Calculated properties

Formula & Space group & System & Functional & Result \\
\hline
cubic Sc2O3 & Ia-3 & Ru at the Sc position (Ru_Sc), on the 8a site with 6 O neighbours at a mean 2.12 Å & DD-RSH-CAM & distance between Ru and its nearest neighbor O in the 0 charge state 2.08 Å; Ru displacement from the ideal lattice site, charge state 0 0.00 Å; distance between Ru and its nearest neighbor O in the -1 charge state 2.18 Å; Ru displacement from the ideal lattice site, charge state -1 0.00 Å; distance between Ru and its nearest neighbor O in the -2 charge state 2.25 Å; Ru displacement from the ideal lattice site, charge state -2 0.01 Å \\
WO3 & P21/c & Ru interstitial defect (Ru_i) & r2SCAN & distance between Ru and its nearest neighbor O in the +6 charge state 1.80 Å; distance between Ru and its nearest neighbor O in the +5 charge state 1.95 Å; distance between Ru and its nearest neighbor O in the +4 charge state 1.96 Å; distance between Ru and its nearest neighbor O in the +3 charge state 2.00 Å; distance between Ru and its nearest neighbor O in the +2 charge state 2.05 Å \\